Q: What does mTASK give for Sb substituting for Mo in WC-type MoN (space group P-6m2) (12.5% Sb)?
A: The DOS within ~0.4 eV of EF is 0.438 states/eV per atom.

Q: What does r2SCAN give for the point defect Au_i^0 in Au8CaPt4 (space group C2/m) (supercell of 26 atoms) (remark: doubtful: the result may have an error that comes from the set-up or the analysis)?
A: The maximum displacement of a host atom from its unrelaxed position is 2.101 Å.

Task: estimate the GAM result for a (001)-oriented orthorhombic perovskite O3ScV surface (10.0 Å thick).
Answer: magnetic moment 0.40 μB/atom

Task: estimate the DSH result for the point defect C_N in F2N2Zn (space group C2/m) (site fraction 1/14).
Answer: calculated occupied-unoccupied gap 5.696 eV, M_tot per cell 1 μB and max. atomic spin moment ms 0.192 μB

Q: What does r2SCAN give for ordered Cs0.5Rb0.5CdSb (space group P4mm)?
A: The single-crystal elastic constant C33 is 25.07 GPa, the single-crystal elastic constant C44 is 6.19 GPa, the Poisson's ratio (Voigt–Reuss–Hill average) is 0.279, the vL (polycrystal) is 2.497 km s⁻¹, the speed of sound (shear waves, polycrystal) is 1.383 km s⁻¹ and the θD from elastic constants is 138.8 K.

Task: estimate the rev-vdW-DF2 result for the point defect V_S^0 (site 2 of 4) in a sheet of PtS4Se2Sn2 (supercell of 27 atoms) (remark: doubtful).
Answer: conduction band minimum below the vacuum level 4.96 eV

Task: estimate the r2SCAN result for Cr2PdTe4 (space group I41/amd).
Answer: DOS within ~0.4 eV of EF 0.539 states/eV per atom, spin polarisation in the vicinity of the Fermi level -4.14 % and max. atomic spin moment ms 3.232 μB

Task: estimate the vdW-DF2 result for a (100)-oriented MnNi5 surface (space group Cmmm) (3.5 Å thick) (remark: doubtful: it includes the strain energy of another functional's geometry).
Answer: surface energy σ 1.69 J/m2

Q: What does r2SCAN give for a (100)-oriented BiYZr surface (space group I4/mmm) (4.3 Å thick)?
A: The ⟨dNN⟩ is 3.097 Å, the height difference between the highest and lowest nuclei in the film is 2.465 Å and the minimum interatomic distance is 3.030 Å.

Q: What does r2SCAN give for the (100) surface of Mg4ZnSe5 (space group I-4m2) (4.1 Å film)?
A: The ionization potential is 6.44 eV.

Q: What does PBEsol give for V9Te5Se3 (space group P1) (remark: doubtful: the cells may differ in a second way, such as a distortion that only some of them made, so their differences needn't come from the stated change)?
A: The DOS within ~0.4 eV of EF is 0.701 states/eV per atom and the ΔH_mix relative to V9Se8 (P1) and V9Te8 (P1) is 26.38 meV/atom.

Q: What does r2SCAN give for Pd substituting for Pt in PtTe5 (space group Cmmm) (1 in 6)?
A: The cell length a is 4.050 Å, the lattice parameter b is 15.30 Å, the lattice parameter c is 6.119 Å, the avg. dopant–NN distance (6 neighbors) is 2.890 Å and the ΔV_atom/V_atom is -0.232 %.